r2SCAN+rVV10 with HSE06 band edges predicts that the ScN (100)/ZnO (101̄0) heterointerface has a valence offset (film less substrate) of 1.77 eV and a conduction offset (film less substrate) of 0.176 eV.

r2SCAN+rVV10 gives Pm-3n V3Sb(111) on P-3m1 HfS2(0001) a shortest distance across of 2.29 Å and an interface dipole of -1.40 eV.

DFT-r2SCAN predicts that Y₂Cr₂C₃ (C2/m, #12) has a density of 5.59 g/cm³, an energy above competing phases of -9 meV/atom, a cohesive energy of 5.78 eV/atom and a states at Fermi level of 0.41 per eV per atom.

r2SCAN+rVV10 predicts that MoSi₂ (101) on cubic CdSe (110) (remark: this method failed a lab check: work of separation) has a work of separation of 1.24 J/m².

r2SCAN+rVV10 predicts that LaRhO₃ (110) on Si₂N₂O (100) has a shortest distance across of 1.62 Å.

r2SCAN+rVV10 with HSE06 band edges predicts that a RuAl (110) contact on Mg₂GeO₄ (110) (remark: this method failed a lab check: a barrier's change between two metals on one substrate) has an electron barrier of 1.48 eV and a hole barrier of 3.77 eV.

r2SCAN+rVV10 gives Pt (110) on CuAlSe₂ (110) a shortest distance across of 2.39 Å and an interface dipole of 0.471 eV.

r2SCAN+rVV10 gives a PtO₂/HgI₂ van der Waals heterostructure a binding energy of 10.8 meV/Å², a spacing of 3.16 Å and an interface dipole of 0.132 eV.

r2SCAN+rVV10 with HSE06 band edges gives the Li₂S (111)/BaO₂H₂ (001) heterointerface a valence offset (film less substrate) of 1.59 eV and a conduction offset (film less substrate) of -0.561 eV.

r2SCAN+rVV10 predicts that Ag₂F (101̄0) on NaInSe₂ (101̄4) has a shortest distance across of 2.14 Å and an interface dipole of 0.803 eV.

r2SCAN+rVV10 predicts that Fm-3m Cu(100) on Fd-3m Y2Ti2O7(100) has a shortest distance across of 1.94 Å and an interface dipole of 0.678 eV.

r2SCAN+rVV10 with HSE06 band edges gives Sr-terminated SrHfO₃ (010) with a Zr (0001) overlayer an electron barrier of 1.18 eV.

r2SCAN+rVV10 with HSE06 band edges predicts that AlF₃ (112̄0) with a Rh (001) overlayer has an electron barrier of 3.34 eV.

r2SCAN+rVV10 with HSE06 band edges gives the hexagonal GaN (0001)A/cubic HfO₂ (111) heterointerface, coincidence cell 2 a valence offset (film less substrate) of 1.23 eV and a conduction offset (film less substrate) of -1.00 eV. In experiments on the interface of GaN with HfO2, the valence band offset is 0.3 eV (in size). In experiments on the interface of HfO2 with GaN, the conduction band offset is 0.5 eV (in size).

r2SCAN+rVV10 predicts that Ag (110) on triclinic HfZrO₄ (101) [baddeleyite (-101)] (remark: this method failed a lab check: work of separation) has a work of separation of 0.829 J/m².

r2SCAN+rVV10 with HSE06 band edges gives the Sr₃Ti₂O₇ (001)/SrS₂ (001) heterointerface a valence offset (film less substrate) of 0.455 eV and a conduction offset (film less substrate) of 1.53 eV.

HSE06 with spin–orbit coupling gives the Zn₀.₈₁₂₅Mg₀.₁₈₇₅O/Mg₀.₀₆₂₅Cd₀.₁₂₅Zn₀.₈₁₂₅O heterojunction (substrate: GaN(0001)) an electron barrier from the first layer into the second of -0.491 eV, a calculated first layer's gap of 2.84 eV and a calculated second layer's gap of 2.19 eV.

r2SCAN+rVV10 predicts that a PtO₂/SnS₂ van der Waals heterostructure has a binding energy of 15.1 meV/Å², a spacing of 2.98 Å and an interface dipole of 0.113 eV.

DFT-r2SCAN predicts that Th₂Al (I4/mcm, #140) has a work of adhesion to Al(111) by r2SCAN of 1.89 J/m², an energy of the interface with Al(111) by r2SCAN of 0.32 J/m² and a wetting ratio with Al(111) by r2SCAN of 1.001.

r2SCAN+rVV10 with HSE06 band edges predicts that a Zr (101̄1) contact on In₄Sn₃O₁₂ (011̄) (remark: this method failed a lab check: a barrier's change between two metals on one substrate) has an electron barrier of -0.272 eV and a hole barrier of 3.05 eV.

r2SCAN+rVV10 gives Fm-3m Al(111) on P212121 GeF2(101) (remark: this method failed a lab check: work of separation) a work of separation of 0.541 J/m².

DFT-r2SCAN predicts that Cu₃ScO₆ (C2/m, #12) has a density of 4.67 g/cm³, an energy above competing phases of 129 meV/atom and a cohesive energy of 4.58 eV/atom.

r2SCAN+rVV10 predicts that FePd (001) on GaP (100), coincidence cell 2 has a shortest distance across of 2.17 Å and an interface dipole of -1.47 eV.

r2SCAN+rVV10 with HSE06 band edges predicts that C2/m Sc2Si2O7(010) on Fm-3m PbTe(100) has a valence offset (film less substrate) of -3.30 eV and a conduction offset (film less substrate) of 2.70 eV.